HSE06 predicts that SnGa2CdAs4 [I-42m] has a volume of 25.5 Å³ per atom.
PBEsol gives Ni2PtCoFe2 [P4mm] a volume of 11.6 Å³ per atom.
r²SCAN predicts that Ta7Cu6 [R-3m] (+1.5% biaxial strain in the (0001) plane, other dimensions held) has a density of states within about 0.4 eV of the Fermi level of 0.737 states/eV per atom and a mean in-plane stress, positive in tension of 6.517 GPa.
rVV10 gives InB2N3 [P63/m] a formation energy of -0.55 eV per atom.
PBEsol gives IrCo2Cu2Al5 [C2/m] a theoretical band gap of 0.00 eV.
LDA gives Zr2LaKO6 [Amm2] a theoretical band gap of 3.18 eV.
PBEsol+DMFT predicts that BaMn2In2 [I4/mmm] has a largest lasting moment of a d shell in the paramagnet of 3.743 μB and a largest instantaneous moment of a d shell of 3.838 μB.
MACE-MPA-0 (machine-learned potential) predicts that SnSrTeO6 [P312] has a volume of 15.3 Å³ per atom.